Calculated properties

formula	space group	case	method	remark	ω_max(Γ) [1/cm]
Ca3BAsO3	P63/mmc	-	DFT (r2SCAN)	without LO-TO splitting	1299
Cs2NaTlF6	Fm-3m	-	hybrid DFT (HSE06)	without LO-TO splitting	460
AlRu4Ti5	#123	-	MACE-MPA-0 (machine-learned potential)	without LO-TO splitting	334
CuTi2Zn	#139	-	DFT (PBEsol)	without LO-TO splitting	292
Al2GeS	I-42d	-	SevenNet-l3i5 (machine-learned potential)	without LO-TO splitting	322
CdCs2O2	#139	-	MACE-MPA-0 (machine-learned potential)	without LO-TO splitting	606
CoCrNi2	#123	using the CrCoPt2 cell parameters	HISS	doubtful: it relaxed to a cell whose proportions differ from the given one's by over 8%; without LO-TO splitting	232
In2Al2AsSb3	Pmm2	-	PET-OMAD-S (machine-learned potential)	without LO-TO splitting	322
Br3Co	#12	-	rVV10	without LO-TO splitting	276
Br6CaIn2Pb	#146	+1.5% [0001] uniaxial strain	DFT (PBEsol)	without LO-TO splitting	178
BrCl2In	#12	-	PET-OMat-S+D3(BJ) (machine-learned potential)	without LO-TO splitting	269
Mg2PdSc2	#139	-	hybrid DFT (HSE06)	without LO-TO splitting	266